Simulation summary

[HSE06 hybrid DFT] Na2ZrCl6 in R-3: theoretical monolayer bandgap Eg = 5.22 eV
[HSE06 hybrid DFT] CeGdGa₂I₂ in P3m1, no. 156: theoretical monolayer bandgap Eg = 0.17 eV
[r²SCAN+rVV10] Ca3MgBr8 in R-3m: theoretical monolayer bandgap Eg = 5.14 eV
[HSE06 hybrid DFT] InAsSe₃ in Cmc2₁, no. 36: theoretical monolayer bandgap Eg = 1.48 eV
[HSE06 hybrid DFT] boron nitride in R3m, no. 160: theoretical monolayer bandgap Eg = 5.65 eV
[r²SCAN+rVV10] SrCoSi in P4/nmm, no. 129: theoretical monolayer bandgap Eg = 0.00 eV
[HSE06 hybrid DFT] yttrium trichloride in C2/m, no. 12: theoretical monolayer bandgap Eg = 6.46 eV
[HSE06 hybrid DFT] PdPt₂Se₆ in P-31m, no. 162: theoretical monolayer bandgap Eg = 1.56 eV
[r²SCAN+rVV10] NbVTe₄ in P2/m, no. 10: theoretical monolayer bandgap Eg = 0.00 eV
[HSE06 hybrid DFT] GdYBr₆ in C2, no. 5: theoretical monolayer bandgap Eg = 5.17 eV
[HSE06 hybrid DFT] lead(II) hexacyanoferrate(II) in P-3, no. 147: theoretical monolayer bandgap Eg = 4.72 eV
[r²SCAN+U+rVV10] Co₂MnO₆ in P-1, no. 2: theoretical monolayer bandgap Eg = 1.80 eV, theoretical minimum direct band gap of the monolayer = 1.94 eV
[HSE06 hybrid DFT] C₆H₄KNO₃ in P2₁/c, no. 14: theoretical monolayer bandgap Eg = 2.65 eV
[HSE06 hybrid DFT] silicon monoarsenide in R-3m, no. 166: theoretical monolayer bandgap Eg = 2.54 eV
[HSE06 hybrid DFT] BS in P-3m1: theoretical monolayer bandgap Eg = 3.98 eV
[HSE06 hybrid DFT] tungsten(IV) telluride in P-6m2, no. 187: theoretical monolayer bandgap Eg = 1.48 eV
[HSE06 hybrid DFT] moly disulfide in P6₃/mmc, no. 194: theoretical monolayer bandgap Eg = 2.15 eV
[HSE06 hybrid DFT] NaInGeS₃ in P2₁/m, no. 11: theoretical monolayer bandgap Eg = 2.81 eV
[HSE06 hybrid DFT] Bi₄Te₅S in Cm, no. 8: theoretical monolayer bandgap Eg = 1.48 eV
[HSE06 hybrid DFT] LiSrSeCl in R-3m, no. 166: theoretical monolayer bandgap Eg = 4.47 eV
[HSE06 hybrid DFT] LuTeCl in Pmmn, no. 59: theoretical monolayer bandgap Eg = 1.89 eV
[HSE06 hybrid DFT] GeAsTe₃ in P-31m, no. 162: theoretical monolayer bandgap Eg = 1.30 eV
[HSE06 hybrid DFT] Mn2PS6 in P-31m: theoretical monolayer bandgap Eg = 0.17 eV
[r²SCAN+U+rVV10] molybdenum(III) chloride in P-31c, no. 163: theoretical monolayer bandgap Eg = 3.94 eV, theoretical minimum direct band gap of the monolayer = 3.96 eV
[HSE06 hybrid DFT] tin(II) oxide in Cmce, no. 64: theoretical monolayer bandgap Eg = 2.96 eV
[HSE06 hybrid DFT] aluminium monosulfide in C2/m, no. 12: theoretical monolayer bandgap Eg = 2.48 eV
[r²SCAN+rVV10] Nb₂PtS₆ in C2/m, no. 12: theoretical monolayer bandgap Eg = 0.00 eV
[HSE06 hybrid DFT] LiBH4·H2O in P21/c: theoretical monolayer bandgap Eg = 7.34 eV
[HSE06 hybrid DFT] PaNBr in R-3m: theoretical monolayer bandgap Eg = 0.87 eV
[HSE06 hybrid DFT] disodium hexachloropalladate in R-3, no. 148: theoretical monolayer bandgap Eg = 3.13 eV
[HSE06 hybrid DFT] PaSbSe₄ in C2/m, no. 12: theoretical monolayer bandgap Eg = 1.74 eV
[r²SCAN+rVV10] Ge₂IrTe₂Se₂ in C2/m, no. 12: theoretical monolayer bandgap Eg = 0.00 eV